First-principles data

crystal, symmetry, system, theory, remark, result
Si₃Ge, #115, -, LDA, -, volume per atom 20.3 Å³/atom
Ta₃W₄Mo, #25, -, PBEsol, -, E_f 0.08 eV atom⁻¹
InGa₂P₃, #8, under -3.6% of biaxial strain in the (11-20) plane ({110} on the underlying cubic axes), PBE, -, lattice parameter a 6.677 angstrom; lattice parameter b 4.096 angstrom; unit-cell parameter c 9.479 angstrom
hafnium zirconate, #12, "neutral missing Zr atom, 36-atom cell, from the pure elements", PBEsol, -, formation enthalpy 17.99 eV
PbGe₃, #156, "(11-20) surface, 10.5 Å film", PBE+D3, doubtful: it includes the strain energy of another functional's geometry, surface energy γ 0.63 J m-2
WSTe, R3m, "sheet, 1 layer", HSE06, -, computed minimum direct energy gap 2.254 eV
titanium trialuminide, #65, "neutral missing Al atom (next to 10 Al and 2 Ti), 36-atom cell", rev-vdW-DF2, -, density of states N(E) averaged over approximately E_F ± 0.4 eV 0.540 states/eV per atom
Sn2S3Se, P21/m, "sheet, 1 layer", r²SCAN+D3(BJ), -, average nearest-neighbor distance 2.588 angstrom; height difference Δz between the highest and lowest atoms 3.363 angstrom; lattice parameter a 3.701 angstrom; lattice parameter b 12.79 angstrom
Fe₃Al₂Si₃, #2, "(100) surface, 8.4 Å film", CHGNet 0.3.0 (machine-learned potential), -, surface energy γ 1.39 J m-2
ScAl₂InN₄, #47, -, LDA, -, θ_D from elastic constants 807.7 K
alpha-lithium metaaluminate, #166, "(11-20) surface, 7.1 Å film", HSE06@PBE, -, EA 2.08 eV
Ge₆Si₅C, #156, "neutral missing Ge atom (site 2 of 6), 36-atom cell, from the pure elements", PBEsol, -, formation enthalpy 1.88 eV